The Zr–W complex (Zr$_{\mathrm{Hf}}$–W$_{\mathrm{Hf}}$) in monoclinic hafnium oxide was studied in PBE0 (remark: some electrons of W_Hf–Zr_Hf(-3) may be the host's own; some electrons of W_Hf(-3) may be the host's own), where its complex binding energy for (W$_{\mathrm{Hf}}$–Zr$_{\mathrm{Hf}}$)$^{3-}$ formed from W$_{\mathrm{Hf}}^{3-}$ + Zr$_{\mathrm{Hf}}^{0}$ (energy released on pairing) equals 0.17 eV.